Calculated properties

Compound & Case & Method & Remark & Log10 of the reaction probability per collision (100 °C, high-pressure limit) & Log10 of the reaction probability per collision (200 °C, high-pressure limit) & Log10 of the reaction probability per collision (300 °C, high-pressure limit) & Log10 of the reaction probability per collision (400 °C, high-pressure limit) \\
\hline
the gas-phase oxidative addition Ir(hfac)(CO) + CH3OH → IrH(CH3O)(hfac)(CO) & hfac: hexafluoroacetylacetonate & transition-state theory with Eckart tunneling on ωB97M-V//ωB97X-D3(BJ) & this method missed its lab check on rates; overstated, as the saddle lies below the reactants; may be far slower at low pressure & -0.1 & -0.6 & -1.4 & -2.0 \\
the gas-phase protolysis NbClF4 + HCl → NbCl2F3 + HF & - & transition-state theory with Eckart tunneling on ωB97M-V//ωB97X-D3(BJ) & this method missed its lab check on rates & -8.5 & -7.6 & -7.0 & -6.5 \\
Zr(N(CH₃)₂)4(g) + CH₃(g) → Zr(CH₃NCH₂)(N(CH₃)₂)3(g) + CH₄(g) & - & transition-state theory with Eckart tunneling on ωB97M-V//ωB97X-D3(BJ) & not checked against measurements & -7.7 & -7.0 & -6.4 & -6.0 \\
gas-phase abstraction pathway from In(CH₃)₃ + NH₂ to In(CH₂)(CH₃)₂ + NH₃ & - & transition-state theory with Eckart tunneling on ωB97M-V//ωB97X-D3(BJ) & - & -7.3 & -6.8 & -6.5 & -6.1 \\
protonolysis reaction ReCl₅(g) + CH₃OH(g) → Re(CH₃O)Cl₄(g) + HCl(g) & - & transition-state theory with Eckart tunneling on ωB97M-V//ωB97X-D3(BJ) & this method missed its lab check on rates; strong spin-orbit coupling is left out & -5.0 & -5.0 & -4.9 & -4.9 \\
oxidative addition Rh(CH₂CHCH₂)(CO)(g) + CH₃OH(g) → RhH(CH₂CHCH₂)(CH₃O)(CO)(g) & - & transition-state theory with Eckart tunneling on ωB97M-V//ωB97X-D3(BJ) & this method missed its lab check on rates; may be far slower at low pressure & -12.1 & -10.7 & -9.8 & -9.1 \\
insertion reaction SiH(CH₃)₃ + SiCl₂ → CH₃SiH(CH₃)SiCl₂CH₃ in the gas phase & - & transition-state theory with Eckart tunneling on ωB97M-V//ωB97X-D3(BJ) & this method missed its lab check on rates; may be far slower at low pressure & -21.1 & -17.9 & -15.8 & -14.3 \\
protonolysis reaction BBr₂OH(g) + H₂O(g) → BBr(OH)₂(g) + HBr(g) & - & transition-state theory with Eckart tunneling on ωB97M-V//ωB97X-D3(BJ) & this method missed its lab check on rates & -8.7 & -7.8 & -7.2 & -6.8 \\
the gas-phase protolysis VOCl3 + CH3CH(CH3)OH → VO(CH3CH(CH3)O)Cl2 + HCl & - & transition-state theory with Eckart tunneling on ωB97M-V//ωB97X-D3(BJ) & this method missed its lab check on rates & -10.0 & -9.2 & -8.7 & -8.3 \\
gas-phase abstraction MoO2(acac)2 + CH3 → MoO2(CH3C(O)CHC(CH2)O)(acac) + CH4 & acac: acetylacetonate & transition-state theory with Eckart tunneling on ωB97M-V//ωB97X-D3(BJ) & not checked against measurements & -8.7 & -8.0 & -7.4 & -6.9 \\
the gas-phase protolysis SnCl2 + CH3C(O)OH → Sn(CH3C(O)O)Cl + HCl & - & transition-state theory with Eckart tunneling on ωB97M-V//ωB97X-D3(BJ) & this method missed its lab check on rates & -5.1 & -5.2 & -5.2 & -5.2 \\
protonolysis reaction HfI₄ + HN(CH₃)₂ → Hf(N(CH₃)₂)I3 + HI in the gas phase & - & transition-state theory with Eckart tunneling on ωB97M-V//ωB97X-D3(BJ) & this method missed its lab check on rates & -11.3 & -9.9 & -9.0 & -8.3 \\
oxidative addition Rh(CH₂CHCH₂)(CO)(g) + N₂H₄(g) → Rh(CH₂CHCH₂)(NH₂)₂(CO)(g) & - & transition-state theory with Eckart tunneling on ωB97M-V//ωB97X-D3(BJ) & this method missed its lab check on rates; spin-contaminated; may be far slower at low pressure & -16.1 & -13.9 & -12.4 & -11.2 \\
gas-phase addition pathway from RuO₄ + GeH₄ to RuO₂(GeH₃O)(OH) & - & transition-state theory with Eckart tunneling on ωB97M-V//ωB97X-D3(BJ) & not checked against measurements; may be far slower at low pressure & -7.2 & -6.3 & -5.7 & -5.2 \\
protonolysis reaction Ta(CH₃O)₅(g) + HCl(g) → Ta(CH₃O)₄Cl(g) + CH₃OH(g) & - & transition-state theory with Eckart tunneling on ωB97M-V//ωB97X-D3(BJ) & this method missed its lab check on rates; overstated, as the saddle lies below the reactants & -1.0 & -1.8 & -2.2 & -2.6 \\
gas-phase oxygen transfer Pt(acac)2 + N2O → PtO(acac)2 + N2 & acac: acetylacetonate & transition-state theory with Eckart tunneling on ωB97M-V//ωB97X-D3(BJ) & this method missed its lab check on rates; a far lower saddle may exist & -29.7 & -24.1 & -20.4 & -17.8 \\
protonolysis reaction WCl₆ + CH₃C(O)OH → W(CH₃C(O)O)Cl₅ + HCl in the gas phase & - & transition-state theory with Eckart tunneling on ωB97M-V//ωB97X-D3(BJ) & this method missed its lab check on rates; part of the path wasn't followed, so the barrier may be higher & -15.3 & -13.2 & -11.8 & -10.8 \\
gas-phase protonolysis MoOCl₃ + HN(CH₃)₂ → MoO(N(CH₃)₂)Cl₂ + HCl & - & transition-state theory with Eckart tunneling on ωB97M-V//ωB97X-D3(BJ) & this method missed its lab check on rates; the pair may be trapped as a complex & -8.2 & -7.7 & -7.3 & -7.0 \\
the gas-phase protolysis Ti(N(CH3)2)4 + CH3CH(CH3)OH → Ti(CH3CH(CH3)O)(N(CH3)2)3 + HN(CH3)2 & - & transition-state theory with Eckart tunneling on ωB97M-V//ωB97X-D3(BJ) & this method missed its lab check on rates; overstated, as the saddle lies below the reactants & -6.1 & -6.3 & -6.4 & -6.5 \\
insertion reaction SiHCl₃ + SiHCl → SiHCl₂SiHCl₂ in the gas phase & - & transition-state theory with Eckart tunneling on ωB97M-V//ωB97X-D3(BJ) & this method missed its lab check on rates; may be far slower at low pressure & -6.9 & -6.6 & -6.3 & -6.1 \\
the gas-phase protolysis WCl5F + HF → WCl4F2 + HCl & - & transition-state theory with Eckart tunneling on ωB97M-V//ωB97X-D3(BJ) & this method missed its lab check on rates & -13.9 & -11.8 & -10.5 & -9.5 \\
gas-phase silylation Cu(dmap)2 + SiH2Cl2 → Cu(SiHCl2)(dmap) + Hdmap & Hdmap: 1-dimethylamino-2-propanol, dmap: 1-dimethylamino-2-propoxide & transition-state theory with Eckart tunneling on ωB97M-V//ωB97X-D3(BJ) & not checked against measurements & -13.4 & -12.0 & -11.1 & -10.4 \\
gas-phase allyl–chloride exchange CpMo(CO)2(allyl) + TiCl₄ → CpMo(CO)2Cl + Ti(CH₂CHCH₂)Cl₃ & - & transition-state theory with Eckart tunneling on ωB97M-V//ωB97X-D3(BJ) & not checked against measurements & -24.3 & -20.5 & -18.0 & -16.2 \\
the gas-phase abstraction SnCl2 + GeH3 → SnCl + GeH3Cl & - & transition-state theory with Eckart tunneling on ωB97M-V//ωB97X-D3(BJ) & overstated, as the saddle lies below the reactants & -3.7 & -3.8 & -3.9 & -3.9 \\
gas-phase abstraction by OH from Co(acetylacetonate)2, giving Co(CH$_{3}$C(O)CHC(CH$_{2}$)O)(acetylacetonate) + H$_{2}$O & acac: acetylacetonate & transition-state theory with Eckart tunneling on ωB97M-V//ωB97X-D3(BJ) & not checked against measurements & -3.6 & -3.6 & -3.6 & -3.6 \\
protonolysis reaction MoI₄(g) + CH₃OH(g) → Mo(CH₃O)I₃(g) + HI(g) & - & transition-state theory with Eckart tunneling on ωB97M-V//ωB97X-D3(BJ) & this method missed its lab check on rates & -7.9 & -7.2 & -6.7 & -6.3 \\
Al(N(CH₃)₂)2(SiH₃) + SiH₃N(CH₃)₂ product channel of the gas-phase Al(N(CH₃)₂)3 + Si₂H₆ reaction & - & transition-state theory with Eckart tunneling on ωB97M-V//ωB97X-D3(BJ) & not checked against measurements & -13.5 & -11.9 & -10.8 & -10.1 \\
protonolysis reaction Mo(OH)₃Cl₂(g) + H₂O(g) → Mo(OH)₄Cl(g) + HCl(g) & - & transition-state theory with Eckart tunneling on ωB97M-V//ωB97X-D3(BJ) & this method missed its lab check on rates & -7.4 & -6.9 & -6.5 & -6.2 \\
metathesis reaction Nb(CH₃)₃Cl₂ + BH₃ → NbH(CH₃)₂Cl₂ + BH₂CH₃ in the gas phase & - & transition-state theory with Eckart tunneling on ωB97M-V//ωB97X-D3(BJ) & not checked against measurements; part of the path wasn't followed, so the barrier may be higher & -7.2 & -6.4 & -5.9 & -5.5 \\
the gas-phase protolysis AlH(CH3)(OH) + H2O → AlH(OH)2 + CH4 & - & transition-state theory with Eckart tunneling on ωB97M-V//ωB97X-D3(BJ) & this method missed its lab check on rates; overstated, as the saddle lies below the reactants & -3.9 & -4.0 & -4.0 & -4.0 \\
the gas-phase abstraction Mo((CH3)3CN)2(N(CH3)2)2 + OH → Mo(CH3C(CH2)(CH3)N)((CH3)3CN)(N(CH3)2)2 + H2O & - & transition-state theory with Eckart tunneling on ωB97M-V//ωB97X-D3(BJ) & not checked against measurements; overstated, as the saddle lies below the reactants & -3.2 & -3.5 & -3.7 & -3.8 \\
oxidative addition IrH(PF₃)₃(g) + Si₂H₆(g) → IrH(SiH₃)₂(PF₃)₃(g) & - & transition-state theory with Eckart tunneling on ωB97M-V//ωB97X-D3(BJ) & this method missed its lab check on rates; overstated, as the saddle lies below the reactants; may be far slower at low pressure & -5.3 & -5.5 & -5.5 & -5.6 \\